Calculations on beryllium-doped wurtzite ZnO (8.33% of cation sites) (0 GPa, Zn44Be4O48 quasirandom supercell, single configuration) with r²SCAN+rVV10 (remark: not checked against measurements) yield a piezoelectrically stiffened longitudinal sound velocity along the c axis of 6.69 km/s.

Calculations on the reaction Mo(CO)6 → Mo(CO)5* + CO at a full inhibitor layer of (dimethylamino)trimethylsilane (bound by SiMe3(NMe2) + H* → SiC3H9* + C2H7N; 2.8 per nm²), less one molecule per cell, on amorphous SiO2 with 4.1×10¹⁴ OH/cm² (1.45 nm² supercell, gas pressure 10 Pa) with transition-state theory on ωB97M-V//r²SCAN+rVV10 (remark: not checked against measurements; one patch of a glass that a learned potential made; the slab has a lower form; with estimated vibrations) yield an Arrhenius activation energy for reaction from the adsorbed state (250 °C) of 1.28 eV, a log10 of the rate constant from the adsorbed state in s⁻¹ at 250 °C of 0.4, a log10 of the reverse rate constant in s⁻¹ at 250 °C of 9.0, an Arrhenius activation energy for product desorption into the gas phase at 250 °C of 0.10 eV, a log10 k_des (k_des in s⁻¹) for the gaseous product at 250 °C of 12.5 and a log10 of the reactive uptake coefficient at 250 °C of -10.8.

With RPBE-D3//r²SCAN+rVV10, we obtain for AlCl3(ads) on Si0.5Ge0.5(100)-(2×1)-H, with two H per dimer, one on each atom (associative (non-dissociative) adsorption at 0.82 nm⁻²) (remark: not checked against measurements; one random arrangement of the alloy) an adsorption energy referenced to half a gas-phase Al2Cl6 molecule of -0.21 eV.

With r²SCAN+rVV10, we obtain for the ligand transfer O* + SOCl2 → O-SOCl* + Cl*, which hands Cl to a top W atom (originally bonded to 5 O) on bare (001) surface of monoclinic WO3 (1.08 nm² surface cell) (remark: other bonds change too) a ΔZPE of reaction (separated reactants → product) of 0.05 eV.

Calculations on the gas-phase dissociative electron attachment e⁻ + GaMe2(dmp) → GaMe2 + dmp⁻ (dmp: 3-dimethylaminopropyl) with ωB97M-V//ωB97X-D3(BJ) (remark: not checked against measurements) yield a thermodynamic threshold (T = 0 K) of 3.80 eV.

With B3LYP-D4/C-PCM, we obtain for the third intermediate in the aqueous cleavage of the Si-O bond of Si(OSiH3)F2-OSiH3 (a cluster model of SiO2) by water (helped by H2PO4⁻) (3 further explicit waters, etchant at 1 mol/L, associative path; at this point: adduct) a r(Si–O_leaving) of 1.914 angstrom.

With GGA-PBEsol, we obtain for the band of the antisymmetric C-H stretch of CH3 bonded to N (2 modes per cell) at the reacting site after the step N-H* + SiMe3(NMe2) → N-SiMe2(NMe2)* + CH4 on β-Si3N4(0001) with 6.0 NH2 and 6.0 NH per nm² (1.5 nm² cell) (remark: not checked against measurements; the product may have lower forms) an infrared intensity per cell for polarization perpendicular to the surface of 4.0 km/mol.

With a collision-limit estimate on ωB97M(2)//PBE0-D3(BJ) with Lindemann falloff, we obtain for the gas-phase reaction Al(C2H5)Cl2 → AlCl2 + C2H5 (remark: not checked against measurements) a log k upper limit (base 10, k in s⁻¹) at 300 °C and 100 Pa N2 of -10.9.

Calculations on 4H-SiC (space group P6₃mc) in which Sb replaces 2.08% of the Si atoms (1.0×10²¹ cm⁻³) (neutral dopant in a periodic supercell, hexagonal site with 4 C neighbors, undoped r2SCAN lattice parameters, 3m site symmetry, without SOC) with LAK on r²SCAN geometries (remark: the same calculation in HSE06 missed its lab check; another form is close in energy, and other methods may prefer it) yield a calculated change in the gap between the host-like VBM and CBM on doping of -0.047 eV.

Calculations on anatase TiO2 with 2 Sb for Ti and 2 N for O in 8 formula units (lowest arrangement found, stress-free, space group Pmm2) with HSE06 on r²SCAN+rVV10 geometries (remark: not checked against measurements) yield a calculated band gap of 2.82 eV.

With r²SCAN-D4//ωB97X-D3(BJ), we obtain for gaseous Sc(OMe) (name: methoxoscandium) a singlet–triplet electronic energy gap (E_T − E_S) of 0.13 eV.

With PBEsol + Landauer transport, we obtain for Si at the (11-23)[1-100] symmetric tilt grain boundary in hcp Ru (taking the place of ruthenium atoms, 3.63 solute atoms per square nanometre) (remark: the same calculation in r2SCAN missed its lab check on pure metals' clean boundaries; the solute changed the boundary's structure; may not be converged) a solute contribution to the specific grain boundary resistance of 0.172 fΩ m², a RA product of 0.820 fΩ m², an electron reflection coefficient R (mean) of 58.7 % and a Landauer conductance per unit area of 0.7157 ×10¹⁵ S/m².

Calculations on an In atom (bonded to 5 O; 3.44 Å from the defect) at an O vacancy holding one H (charge +1; as H on metal; the missing O was bonded to 1 In, 1 Ga and 1 Zn; nearest metals Ga at 2.0 Å, Zn at 2.0 Å, In at 2.5 Å, Zn at 3.2 Å and In at 3.4 Å) in amorphous InGaZnO4 (a-InGaZnO4) with r²SCAN (remark: not checked against measurements; a learned potential made the glass; without the cell's charged background, about 0.2 eV higher per unit of positive charge; with the core hole its sign may differ) yield an In 1s XPS binding energy shift (initial-state approximation) referenced to the mean of all In sites in the defect-free film of 0.03 eV and a defect-induced initial-state shift in the In 1s binding energy of the same atom of 0.13 eV.

Calculations on brookite TiO2 with 2 Pb for Ti and 2 O vacancies in 8 formula units (relaxed to zero stress, lowest-energy configuration sampled, SG P21) with HSE06 on r²SCAN+rVV10 geometries (remark: not checked against measurements; the brookite cell is probably only metastable; the brookite cell is partly reconstructed; the brookite cell's phonons weren't tested) yield a calculated band gap of 3.76 eV.

With TASK on r²SCAN geometries, we obtain for Be-doped ZnO (P63mc, 6.25% of Zn sites substituted, 2.6×10²¹ cm⁻³) (periodically doped with neutral impurities, r2SCAN cell parameters from before doping, excluding SOC) (remark: not checked against measurements) a calculated undoped host band gap of 2.068 eV and a calculated doped-supercell band gap (filled to empty bands, sampled k-points) of 2.187 eV.

Calculations on the etch step *AlCl + HCl(g) → *AlCl-Cl + H (on 1 N) (HCl splitting its H-Cl bond; once the site has reacted with 1 HCl) on bare AlN(10-10) (0.93 nm² cell) with r²SCAN+rVV10 (remark: not checked against measurements) yield an adsorption energy E_ads before reaction (negative = exothermic) of -0.96 eV.

Calculations on the gas-phase reaction SbI3 + HF → SbFI2 + HI with transition-state theory on CCSD(T)//PBE0-D3(BJ) (remark: not checked against measurements; the barrier from the reactants' complex may be much higher) yield a base-10 logarithm of the per-molecule reaction rate in s⁻¹ at 200 °C and p(co-reactant) = 100 Pa of -5.8, a base-10 logarithm of the per-molecule reaction rate in s⁻¹ at 300 °C and p(co-reactant) = 100 Pa of -4.2 and a base-10 logarithm of the per-molecule reaction rate in s⁻¹ at 400 °C and p(co-reactant) = 100 Pa of -3.1.

With transition-state theory on optB88-vdW//r²SCAN+rVV10, we obtain for the reaction Hf(MeCp)2Me(OMe) → C14H19HfO* + H* (by C-H scission; Hf(MeCp)2Me(OMe) = methoxo(methyl)bis(methylcyclopentadienyl)hafnium) at a full inhibitor layer of ethanol (bound by EtOH → C2H5O* + ½ H2; 6.7 per nm²), less one molecule per cell, on bare W(110) (1.48 nm² cell, gas at 10 Pa) (remark: not checked against measurements; a product has no bond to the surface, and might desorb; assumes that the H is carried off; the reference layer relaxed to a lower form; with estimated vibrations) a log10 of net reaction events per site per second at 150 °C, disregarding competing reactions of -19.2, a log10 of net reaction events per site per second at 250 °C, disregarding competing reactions of -16.4 and a log10 of net reaction events per site per second at 350 °C, disregarding competing reactions of -14.4.

Calculations on Si-substituted rutile TiO2 (1 Si_Ti per 8-f.u. cell) (stress-free, space group C2/m, the ideal rutile cell's axes a ≤ b, single domain at 0 K and fixed strain) with GGA-PBEsol (remark: the same calculation in r2SCAN+rVV10 missed its lab check; undoped rutile TiO2 comes out much too soft) yield a mean static relative permittivity of 109, a static relative permittivity along the a axis of 89.0, a static relative permittivity along the b axis of 89.0 and a static dielectric tensor component ε_cc of 149.

With HSE06 on r²SCAN+rVV10 geometries, we obtain for Zn/Nb co-doped zinc-blende GaN (25% Zn and 12.5% Nb, as fractions of cation sites) (0 GPa, Ga30Zn12Nb6N48 quasirandom supercell, single configuration) (remark: not checked against measurements) a VBM position with the wurtzite VBM as zero, anion-aligned of -0.21 eV and a conduction band edge position relative to the wurtzite conduction band edge, aligned at the anions of -0.20 eV.

With HSE, we obtain for antisite Ga on the N sublattice in GaN (charge 0, spin 1, about C3v symmetry, nucleus: Ga with 3 N at 1.92 to 1.94 Å and 1 Ga at 2.30 Å, 2.3 Å from the atom with the most spin, mean of 3 alike) (remark: the isotropic part lacks core polarization) an isotropic hyperfine parameter a(⁶⁹Ga) of 259 MHz and an axial hyperfine coupling constant b of ⁶⁹Ga (with A∥ = a + 2b) of 34.8 MHz.

With r²SCAN+rVV10, we obtain for polar Pca2₁ Hf0.5Zr0.5O2 with cation-site fractions of 6.25% Ca and 6.25% W (0 GPa, Hf14Zr14Ca2W2O64 quasirandom supercell, single configuration) (remark: not checked against measurements) a unit-cell parameter a of 5.253 angstrom, a b-axis lattice parameter of 5.047 angstrom and a unit-cell parameter c of 5.074 angstrom.

With RPBE//r²SCAN+rVV10, we obtain for the reaction Hf* + F* + HCl(g) → HfCl* + HF(g) at the added Hf atom (originally bonded to 6 F) on HfF4(100) with a single HfF4 unit added (1.52 nm² surface cell) (remark: not checked against measurements) a ΔE of ligand uptake of 0.33 eV.

With r²SCAN, we obtain for Al2O3 (R-3c) (corundum phase, under uniaxial tensile stress in the [2-1-10] direction) a smallest Christoffel matrix eigenvalue ρv² over all directions at 10% tensile strain of 55.5 GPa and a smallest Christoffel matrix eigenvalue ρv² over all directions at 12.5% tensile strain of 26.4 GPa.

With transition-state theory on optB88-vdW//r²SCAN+rVV10, we obtain for the reaction Hf(NMe2)4 → C8H23HfN4* + H* (by C-H scission; Hf(NMe2)4 = tetrakis(dimethylamido)hafnium) at a full inhibitor layer of trimethoxy(propyl)silane (bound by Si(nPr)(OMe)3 → SiC6H15O3* + ½ H2; 1.8 per nm²) on bare Pt(111) (1.67 nm² cell, gas at 10 Pa) (remark: not checked against measurements; with estimated vibrations) an Arrhenius activation energy for reaction from the adsorbed state (250 °C) of 0.67 eV, a log10 of the rate constant from the adsorbed state in s⁻¹ at 250 °C of 6.6, a log10 of the reverse rate constant in s⁻¹ at 250 °C of 2.1 and a log10 of the reactive uptake coefficient at 250 °C of -6.0.

With LAK on r²SCAN geometries, we obtain for an In atom (bonded to 5 O; 3.75 Å from the defect) at interstitial H (charge -1; as H on metal; nearest metals Zn at 1.6 Å, Ga at 1.8 Å, In at 3.0 Å, In at 3.2 Å and Zn at 3.3 Å) in a-InGaZnO (In:Ga:Zn = 2:1:1) (remark: such values missed their lab check, which had only other elements; a learned potential made the glass; usually not the lowest form at this charge) a ¹¹⁵In quadrupolar coupling constant C_Q of -213 MHz.

With LC-ωPBE-D3(BJ)/SMD//B3LYP-D4, we obtain for Si–O bond cleavage in the silicon oxynitride cluster model Si(OSiH3)2(NH2)-OSiH3 by HF together with H3O⁺ in aqueous solution (associative route in 1 M pre-associated etchant with 3 extra explicit solvent waters) (remark: this method missed its lab check; the change with temperature is unreliable; probably overstates the barrier, as another protonated group would leave first) a base-10 logarithm of the per-bond Eyring rate in s⁻¹ at 80 °C and a pre-associated etchant concentration of 1 mol L⁻¹ of 6.8.

With r²SCAN+rVV10//rev-vdW-DF2, we obtain for a (1 1 0)-oriented surface of PtSi (Pnma) (outer planes as cut: Pt2/Si/Si/Pt at depths of 0.0/0.6/1.0/1.5 Å, axes: 5.7 × 3.6 × 6.0 Å) (remark: not checked against measurements) a surface energy (at mid-range chemical potentials) of 1.92 J/m^2.

Calculations on an O atom (bonded to 2 In and 1 Zn; 2.94 Å from the defect) at interstitial H (charge +1; as a hydroxyl; nearest metals In at 2.4 Å, In at 2.7 Å, In at 2.8 Å, In at 2.9 Å and In at 3.3 Å) in a-InZnO (In:Zn = 2:1) with r²SCAN (remark: such values missed their lab check; a learned potential made the glass) yield an electric quadrupole coupling constant C_Q of the O-17 nucleus of 4.69 MHz and an electric field gradient asymmetry parameter of 0.89.

With ωB97X-D3(BJ), we obtain for gaseous Ru(dmbd)(CO)⁺ (doublet, cation of: carbonyl(2,3-dimethylbutadiene)ruthenium) a Ru Hirshfeld charge of 0.53 e, a Hirshfeld charge on the 2,3-dimethylbutadiene ligand of 0.39 e, a Hirshfeld fragment charge of CO of 0.09 e, a Hirshfeld atomic spin population of ruthenium of 1.00, a Hirshfeld spin population on the 2,3-dimethylbutadiene ligand of 0.00 and a Hirshfeld fragment spin population ρ_spin of the carbonyl ligand of 0.00.

With r²SCAN+rVV10, we obtain for a shorted capacitor of wurtzite Al0.67Sc0.33N (0001) between Al(111) electrodes (8 cation planes thick, ordered alloy with zigzag chains of the rarer cation, fcc Al strained to fit the film, abrupt single-domain model, with 1/3 H added for each outermost cation at its top interface, polarized away from the top interface) (remark: not checked against measurements; an electrode reconstructed) an out-of-plane polarization at the film center normalized to the bulk value of 101 %.

Calculations on the Zn–B complex (Zn_Si–B_Si) in Si (charge 0, spin 1/2, about Cs symmetry, nucleus: Si with 3 Si at 2.33 to 2.36 Å and 1 Zn at 2.34 Å, 4.02 Å from the atom with the most spin) with HSE (remark: the ground state is unsure; probably depends on the cell's size) yield a local spin population from Voronoi analysis of 0.001 electrons, a l = 0 projected spin population in the atom's PAW sphere of -0.002 electrons, a spin-up minus spin-down p occupation in the atom's PAW sphere of -0.001 electrons and a d-projected spin magnetization within the atom's PAW sphere of 0.002 electrons.